BaSrTiHfO6 [I-4]
functional: MACE-MPA-0 (machine-learned potential)
remark: doubtful: the cell and its end members may not have kept one structure
mixing energy relative to Sr2TiHfO6 and Ba2TiHfO6 in the I4/m structure: 9.337 meV/atom